Computed values

* Ir(PF3)4* dissociation into Ir(PF3)3* and PF3* on the Al/Ir-terminated IrAl(110) surface: rev-vdW-DF2 (remark: this method missed its lab check; the saddle is mainly another motion than the bond's breaking) activation barrier from the adsorbed reactant 0.08 eV